First-principles data

formula	space group	functional	formation energy [eV/atom]
Ca5P3F	P63/mcm	r2SCAN+rVV10	-1.85
Rb2PbO3	Cmc21	r2SCANh	-1.32
MgMo2O7 (magnesium dimolybdate)	Pa-3	r2SCAN+U	-2.18
Hf5Ge3	P63/mcm	DFT (r2SCAN)	-0.74
Ba4ZrTi3O12	I4mm	DFT (r2SCAN)	-3.45
Ti4NbC3N2	R-3m	DFT (r2SCAN)	-1.33
ZnMnSi2O6	P21/c	r2SCAN+U	-2.62
Nb4CoP	P4/mcc	DFT (r2SCAN)	-0.45
Y2AuGa3	P3m1	DFT-PBEsol	-0.79
Bi8S3	R-3m	rev-vdW-DF2	-0.16
Rb2SiAs2	Ibam	DFT (r2SCAN)	-0.58
YZr5N4	C2/m	DFT (r2SCAN)	-1.54